Calculated properties

[r2SCAN+D4] Br₂I₃Si₂ (space group P1̄, #2): formation energy per atom = -0.36 eV/atom
[r²SCAN] Cs₂O₇PbTa₂ (space group R3̄m, #166): formation energy per atom = -2.44 eV/atom
[r²SCAN] Au₆CuPd₂Sc (space group Cmmm, #65): formation energy per atom = -0.32 eV/atom
[GGA-PBE] BiCs₂Tl₂ (space group Cmce, #64): formation energy per atom = -0.28 eV/atom
[r²SCAN] Co₂NiO₆Sb (space group R3, #146): formation energy per atom = -1.34 eV/atom
[r2SCAN+U] F₃Ti (space group C2/c, #15): formation energy per atom = -3.68 eV/atom; vs experimental value: F3Ti (R-3c): formation enthalpy = -1435 kJ/mol (298 K)
[r²SCAN] Na₃PS₄ (space group I4̄3m, #217): formation energy per atom = -1.05 eV/atom
[r2SCAN+rVV10] HNaO₄U (space group R3m, #160): formation energy per atom = -2.53 eV/atom
[r²SCAN] HfRu₁₁ (space group P6̄2m, #189): formation energy per atom = -0.03 eV/atom
[r2SCAN+rVV10] AsK₂ (space group R3̄m, #166): formation energy per atom = -0.50 eV/atom
[r²SCAN] GdH3 (space group P63/mmc): formation energy per atom = -0.67 eV/atom
[r²SCAN] Co₃H₁₂Li₄ (space group Im3̄m, #229): formation energy per atom = -0.20 eV/atom